{"formula": "a Ge dangling bond (backed by three Ge) with N in place of the Ge near the interface of GeO2 on Ge(001)", "case": "1.5 Å into the Ge from interface 2", "xc": "HISS", "remark": "one site in one model; not checked against measurements", "passivation reaction energy (negative if exothermic) exchanging atoms with N2 molecules and Ge (Fermi level at mid-gap of Ge) [eV]": -0.01}